Computed values

At the r2SCAN meta-GGA level, Cs3Bi (space group Fm-3m) shows a net magnetic moment μ of 0.0 μB per atom.
At the HSE06 hybrid DFT level, PbHf2O5 (space group Amm2, no. 38) shows a ΔEf of -2.9 eV per atom.
According to r2SCAN meta-GGA, BaCdAs2O7 (space group P-1, no. 2) has a hole effective mass in the heaviest direction of 22.82 m₀, an energy separation to the next band at the valence band maximum of 0.14 eV, a smallest vertical gap to the next band up among states near the conduction band edge of 2.14 eV, a minimum VB1–VB2 splitting over states near the VBM of 0.00 eV, an energy separation between the CBM and the opposite-spin conduction band edge of 0.00 eV and a splitting between the spin-up and spin-down valence band maxima of 0.00 eV.
At the r2SCAN+rVV10 level, LiBaSb (space group Pnma, no. 62) shows a calculated density of 4.83 g/cm^3, a formation energy ΔEcp relative to the most competing phases of 5 meV per atom and a cohesive energy Ec of 3.36 eV per atom.
According to r2SCAN+rVV10 with independent particles and HSE06's gap, at long wavelengths, cubic CsGeCl3 (space group Pm-3m) has a Δn(ω→0) in the IPA of 0.000 and a static refractive index in the independent-particle approximation of 2.36.
According to HSE06 hybrid DFT, Ba5Te4I6 (space group P4/n, no. 85) has a calculated minimum direct energy gap of 1.06 eV.
According to PBEsol with the coupling to phonons, Zr2Cu2Ga (space group P4/mbm, no. 127) has a Sommerfeld constant γ of 11.77 mJ/(mol K²).
According to DFT (PBEsol), NbCrP (space group Pnma, no. 62) has a volume per atom of 13 Å³/atom.
According to r2SCAN, from the optical spectrum, CaScCo4Si4 (space group P4/mmm, no. 123) has an ωp,intra of 3.85 eV.
At the r2SCAN+rVV10 level, Nb4NiB (space group P4/mcc, no. 124) shows a spin polarization of the current (negative for minority spin) of 0.0 %, a root-mean-square Fermi speed ⟨v_F²⟩^(1/2) of 2.68 10⁵ m/s, a lowest intraband plasma frequency over all polarization directions of 2.14 eV, a ρλ product of 22.1 10⁻¹⁶ Ω m², a ρλ along the best axis of 14.7 10⁻¹⁶ Ω m² and a ρλ along the worst axis of 29.7 10⁻¹⁶ Ω m².
According to HSE06 hybrid DFT, litharge-type stannous oxide has a ΔEf of -1.2 eV per atom. When SnO (P4/nmm) is measured, the formation enthalpy is -286 kJ/mol (tetragonal).
At the r2SCAN meta-GGA level, CsAu(OH)2 (space group C2) shows a calculated density of 5.70 g/cm^3 and a cohesive energy Ec of 3.42 eV per atom.